compound	symmetry	method	E_f [eV atom⁻¹]
Zn20Ir2U	No. 227	r2SCAN meta-GGA	-0.20
CHAgO2	No. 56	r2SCAN+rVV10	-0.71